crystal	system	functional	remark	C 1s core-level binding energy (CLBE, from the surface's pre-adsorption vacuum level, aligned to one measured peak) [eV]
(101) face of alpha-cristobalite SiO₂ carrying 4.9 hydroxyls per square nanometre as single silanols	C atom (in C3H9O4Si; bonded to 3 H and O) of the adsorbed product of the step O-SiHMe(OEt)* + O3 → O-SiH(OEt)(OOOMe)* (earlier: SiHMe(OEt)2 binds at O-H and loses OEt as EtOH), 0.61 nm⁻² coverage	PBEsol ΔSCF on r²SCAN+rVV10 geometries	its lab check passed, but had no case like this; the product may have lower forms	291.81